Calculated properties

At the LC-ωPBE-D3(BJ)/SMD//B3LYP-D4 level, the aqueous cleavage of the Zn-O bond of Zn(OH)(H2O)2-OIn(OH)2(H2O) (a cluster model of an oxide of In, Ga, Zn or Sn, such as IGZO or ITO) by HF with H3O⁺ (pathway via initial coordination of the entering group to the metal, an alternative to the lowest one located, 3 additional explicit waters, preassembled etchant at 1 mol/L) (remark: this method missed its lab check; the metal has fewer neighbors than in many solids, so may react far more easily than its film; the metal may hold too few waters; ωB97M-V's barriers on metals are below measured ones; forms with a further bridge, which can be much lower, were left out) shows an effective activation Gibbs energy at 25 °C (maximum rise above the lowest preceding minimum, reactants included) of 26.2 kJ mol⁻¹.
At the PBE0-D3(BJ)/SMD//B3LYP-D4 level, the aqueous cleavage of the Ge-O bond of Ge(GeH3)(OH)2-OGeH3 (a cluster model of germanium's native oxide) by acid hydrolysis with H3O⁺ (3 further explicit waters, etchant at 1 mol/L, associative path) (remark: this method missed its lab check; probably too high, as the hydronium must stay beside the bond) shows an effective activation Gibbs energy at 25 °C (maximum rise above the lowest preceding minimum, reactants included) of 43.6 kJ mol⁻¹ and a log10 of the pseudo-first-order Eyring rate constant per bond in s⁻¹ at 25 °C and 1 mol/L etchant of 5.2.
At the ωB97M-V/SMD//B3LYP-D4 level, the aqueous cleavage of the Zn-Se bond of Zn(OH)(H2O)2-SeH (a cluster model of ZnSe) by OH⁻ (3 further explicit waters, etchant at 1 mol/L, hydrolysis) (remark: this method missed its lab check; the metal has fewer neighbors than in many solids, so may react far more easily than its film; the metal may hold too few waters; ωB97M-V's barriers on metals are below measured ones) shows an effective activation Gibbs energy at 25 °C (maximum rise above the lowest preceding minimum, reactants included) of 41.0 kJ mol⁻¹ and a log10 of the pseudo-first-order Eyring rate constant per bond in s⁻¹ at 25 °C and 1 mol/L etchant of 5.6.
At the ωB97M-V/C-PCM//B3LYP-D4 level, the Si(C<sub>2</sub>H<sub>5</sub>)(CH<sub>3</sub>)<sub>2</sub>-OSiH<sub>3</sub> cluster (model of a silylated oxide or low-k film) undergoing Si-O bond scission by H<sub>3</sub>O⁺ acid hydrolysis in water (3 additional explicit waters, etchant concentration 1 mol/L, associative mechanism, alternative to the lowest-energy path located) (remark: this method missed its lab check; probably too high, as the hydronium must stay beside the bond) shows an effective activation Gibbs energy at 25 °C (maximum rise above the lowest preceding minimum, reactants included) of 97.7 kJ mol⁻¹.
According to LC-ωPBE-D3(BJ)/SMD//B3LYP-D4, wet-etch cleavage of the Si-C bond of Si(OH)<sub>3</sub>-CH<sub>2</sub>F by OH⁻ in water (cluster stand-in for an as-deposited or plasma-exposed low-k film) (extra explicit waters: 3, etchant: 1 M, mechanism: associative) (remark: this method missed its lab check) has an effective activation Gibbs energy at 25 °C (maximum rise above the lowest preceding minimum, reactants included) of 113.8 kJ mol⁻¹ and a log10 of the pseudo-first-order Eyring rate constant per bond in s⁻¹ at 25 °C and 1 mol/L etchant of -7.1.
At the ωB97M-V/SMD//B3LYP-D4 level, the silicon nitride wet-etch step in which two HF molecules cleave the Si-N bond of the model cluster Si(NHSiH<sub>3</sub>)<sub>2</sub>(NH<sub>2</sub>)-NH<sub>2</sub> in water (3 additional explicit water molecules, 1 M preassociated etchant, associative pathway) (remark: this method missed its lab check; ωB97M-V's Si-N barriers are far below those from measured etch rates) shows an effective activation Gibbs energy at 25 °C (maximum rise above the lowest preceding minimum, reactants included) of 34.3 kJ mol⁻¹ and a base-10 logarithm of the per-bond Eyring rate in s⁻¹ at 25 °C and a pre-associated etchant concentration of 1 mol L⁻¹ of 6.8.
At the DLPNO-CCSD(T)/CBS//B3LYP-D4 plus ωB97M-V/SMD solvation level, the Si-H cleavage step Si(OH)<sub>3</sub>-H + HF + H<sub>3</sub>O⁺ in water (3 additional explicit water molecules, 1 M preassociated etchant, associative pathway) (remark: this method missed its lab check) shows an effective activation Gibbs energy at 25 °C (maximum rise above the lowest preceding minimum, reactants included) of 77.3 kJ mol⁻¹ and a base-10 logarithm of the per-bond Eyring rate in s⁻¹ at 25 °C and a pre-associated etchant concentration of 1 mol L⁻¹ of -0.8.
According to PBE0-D3(BJ)/SMD//B3LYP-D4, cleavage of the SiHF-Si back bond (the Si-Si bond) by aqueous HF and H<sub>3</sub>O⁺ on an edge of a ten-atom Si cluster capped with H, representing a Si(100) face (with 3 extra waters treated explicitly, 1 mol L⁻¹ preassembled etchant, via an associative path other than the lowest path identified) (remark: this method missed its lab check; the vibrations don't confirm a saddle) has an effective activation Gibbs energy at 25 °C (maximum rise above the lowest preceding minimum, reactants included) of 116.2 kJ mol⁻¹.